Simulation summary

cubic Co1 Si2 (Fm-3m, #225), cleavage along a (111) plane decorated with H interstitials, CaF2-type structure, H areal density 2.05 nm⁻² or 1 per 4 in-plane primitive cells, neutral supercell, cut between layers spaced 1.53 Å, Si outermost on both faces by RPBE on rescaled r2SCAN geometries (remark: not checked against measurements) => E_seg per H atom (bulk → relaxed cleavage surface, negative values weaken cohesion) -1.22 eV, change in relaxed work of separation ΔW_sep/W_sep,0 relative to the pure crystal -14.8 %, relaxed W_sep (total for the two surfaces) 2.24 J/m²
Ga2O3 (C2/m), cleavage through a sheet of interstitial H in the (100) plane, β-gallia-type structure, axes b < c < a, β = 104°, 11.29 H per nm² or 2 per primitive cell of the plane, neutral cell, cut between atomic planes 1.83 Å apart, with O outermost on both sides by PBEsol on rescaled r2SCAN geometries (remark: not checked against measurements; the guests' form in the crystal is probably only metastable) => E_seg per H atom (bulk → relaxed cleavage surface, negative values weaken cohesion) -0.79 eV, change in relaxed work of separation ΔW_sep/W_sep,0 relative to the pure crystal -116.1 %, relaxed W_sep (total for the two surfaces) -0.197 J/m²
cubic N1 Ti1 (Fm-3m, #225), cleavage along a (100) plane decorated with H interstitials, H coverage 2.79 nm⁻², i.e. 1 per 4 surface primitive cells, neutral supercell, 2.12 Å interplanar spacing at the cut, both fracture faces terminated by Ti and N by PBEsol on rescaled r2SCAN geometries (remark: not checked against measurements) => E_seg per H atom (bulk → relaxed cleavage surface, negative values weaken cohesion) -1.84 eV, change in relaxed work of separation ΔW_sep/W_sep,0 relative to the pure crystal -28.0 %, relaxed W_sep (total for the two surfaces) 2.14 J/m²